Simulation summary

## net deposition reaction 4TiF$_{4}$(g) + 6SiH$_{2}$Cl$_{2}$(g) = TiSi$_{2}$(s) + 3TiCl$_{4}$(g) + 4SiF$_{4}$(g) + 6H$_{2}$(g)
rev-vdW-DF2 results
remark: this method missed its lab check, putting depositions too far uphill
electronic reaction energy: -4.73 eV
reaction free energy with each gas at 1 bar (200 °C): -5.54 eV
reaction free energy with each gas at 1 bar (300 °C): -5.67 eV
reaction free energy with each gas at 1 bar (400 °C): -5.83 eV

## rutile (TiO$_{2}$), Ag$_\text{Ti}$ center, charge -2, spin 1/2, about C2h symmetry, nucleus: O with 2 Ti at 1.81 to 1.85 Å and 1 Ag at 2.30 Å, 2.3 Å from the atom with the most spin, mean of 2 alike
hybrid DFT (HSE06) results
principal ¹⁷O hyperfine value (smallest in size): 0.98 MHz
principal ¹⁷O hyperfine value (middle in size): 1.11 MHz
principal ¹⁷O hyperfine value (largest in size): -9.32 MHz
core-polarization part of the isotropic ¹⁷O hyperfine coupling: 2.74 MHz

## one niobium atom on an unsupported 1H-phase MoTe$_{2}$ monolayer with one tellurium vacancy on the upper side
HSE06+rVV10 on r2SCAN+rVV10 geometries results
remark: not checked against measurements; the top is a crossing of two electronic states; from below, a trap on the path costs more to leave; assumes that the spin changes freely; leaving the opening costs more; this method shows no barrier at that structure
barrier to pass through the sheet from where it lands (from below): -0.13 eV

## a-In-Zn-O (cation ratio In:Zn = 1:5), Zn atom (bonded to 4 O; to 5 O without the defect; 2.35 Å from the defect) at an O vacancy with one H 2.6 Å away (charge +1; as H on metal; the missing O was bonded to 1 In and 3 Zn; the metals nearest to the vacant site are Zn at 2.4 Å, Zn at 2.6 Å, Zn at 2.7 Å, In at 2.9 Å and Zn at 3.1 Å)
LAK on r2SCAN geometries results
remark: such values missed their lab check; a learned potential made the glass; includes a lasting rearrangement of the glass; the sign means little, as η is near 1
quadrupole coupling C_Q of ⁶⁷Zn: 19.1 MHz

## tetragonal Al$_{2}$Cu (I4/mcm, no. 140), substitutional-interstitial W-O pair (W on the Al site), θ-type cell of 96 sites, r = 3.59 Å, 1 common host neighbour, 4 Al around O
PBEsol on rescaled r2SCAN geometries results
remark: not checked against measurements; the interaction reaches far, so further shells and periodic images may matter
binding energy (positive if they attract): 0.164 eV

## CH$_{3}$CH(CH$_{3}$)OH* → CH$_{3}$CH(CH$_{2}$)OH* + H* on Ru(0001) already carrying 9.8 × 10¹⁴ O adatoms/cm², cell cross-section 1.02 nm^2
harmonic transition-state theory on RPBE//rev-vdW-DF2 results
remark: the barrier may be too high, as the path starts above the reactants' lowest state; any barrier to entering the layer is left out; may be too fast, as any rise to the separated fragments isn't counted
log10 of the reaction probability per collision from the gas (300 °C, if the layer doesn't block it): -14.1

## ABC-type thermal ALD of Ir on Ir(211) (A = Ir(EtCp)(cod), B = O$_{3}$, C = H$_{2}$), doses: 10 Pa for 2 s then 100 Pa for 10 s then 100 Pa for 10 s, with 5 s purges, cod: 1,5-cyclooctadiene
a mean-field microkinetic model on rev-vdW-DF2 (worse than guessing on published processes) results
remark: this model missed its lab check; every site acts as a step edge in the model; the precursor already loosens a ligand as it lands; the model has no sink for the precursor's carbon, so any that stays limits growth; rests on which adsorbates are assumed to crowd each other; the precursor may go on decomposing, so the real window may end far lower; the film may be impure; near this end, the outcome rests on a by-product's vapour pressure, which is very unsure
lowest temperature of the ALD window (scanned from 50 to 400 °C): 325 °C

## cubic Y$_{2}$O$_{3}$, Hf$_\text{Y}$–N$_\text{O}$ pair, charge -1, spin 1/2, on the Y site with 6 O at a mean 2.28 Å, about C1 symmetry, nucleus: Y with 6 O at 2.24 to 2.36 Å, 3.8 Å from the atom with the most spin
r2SCAN on HSE06 geometries results
remark: hardly checked against measurements for such a metal; the orbital term is left out, and may be large; the isotropic part lacks core polarization
isotropic ⁸⁹Y hyperfine coupling a: -25.4 MHz
axial ⁸⁹Y hyperfine coupling b (A∥ = a + 2b): -3.35 MHz